First-principles data

HSE gives W on Zr's site in monoclinic ZrO2 [P21/c] (charge -1, spin 3/2, about C1 symmetry, nucleus: Zr with 7 O at 2.05 to 2.27 Å, 3.18 Å from the atom with the most spin) a net spin on the atom (in its Voronoi cell) of 0.008 electrons, a net s spin on the atom (in its PAW sphere) of 0.002 electrons and a net d spin on the atom (in its PAW sphere) of 0.005 electrons.
HSE predicts that a pair made of a substitutional P impurity at the Si site and a substitutional Ti impurity at the Si site in β-trisilicon tetranitride (charge -2, spin 1/2, about C1 symmetry, nucleus: Si with 4 N at 1.69 to 1.76 Å, 3.02 Å from the atom with the most spin) has a net spin on the atom (in its Voronoi cell) of 0.018 electrons, a net s spin on the atom (in its PAW sphere) of 0.002 electrons, a net p spin on the atom (in its PAW sphere) of 0.002 electrons and a net d spin on the atom (in its PAW sphere) of 0.004 electrons.
HSE gives a substitutional Ni impurity at the Y site in bixbyite yttrium sesquioxide (charge -1, spin 1, on the Y site with 6 O at a mean 2.28 Å, about S6 symmetry, nucleus: Y with 6 O at 2.22 to 2.36 Å, 3.97 Å from the atom with the most spin, mean of 6 alike) a net spin on the atom (in its Voronoi cell) of 0.002 electrons, a net p spin on the atom (in its PAW sphere) of 0.001 electrons and a net d spin on the atom (in its PAW sphere) of 0.001 electrons.
HSE predicts that a pair made of a Bi substitutional and a Te substitutional in diamond cubic elemental silicon [Fd-3m, no. 227] (charge 0, spin 1/2, about C3v symmetry, nucleus: Si with 4 Si at 2.34 to 2.36 Å, 5.74 Å from the atom with the most spin, mean of 3 alike) (remark: probably depends on the cell's size) has a net spin on the atom (in its Voronoi cell) of 0.005 electrons, a net s spin on the atom (in its PAW sphere) of 0.002 electrons and a net p spin on the atom (in its PAW sphere) of 0.001 electrons.